DFT results

LaIn5 (Immm) by r²SCAN => ΔHf -0.4 eV per atom